Calculated properties

| Compound | System | Functional | Remark | Size of the quadrupole coupling C_Q of ¹⁷O (mean over the 3 sites where it's bonded to 1 In, 1 Ga and 2 Zn) [MHz] |
|---|---|---|---|---|
| underdense amorphous InGaZnO4 of density 5.53 g/cm³ | O atom (of those within 4 Å) whose 1s level changes most at an O vacancy holding one H (charge -1; with two electrons trapped on metals) | HSE06 on r²SCAN geometries | such values missed their lab check; a learned potential made the glass; some sites may ionize in a larger cell; some sites aren't minima in HSE06; some sites include a lasting rearrangement of the glass; most sites are probably less stable than at charge +1 | 2.67 |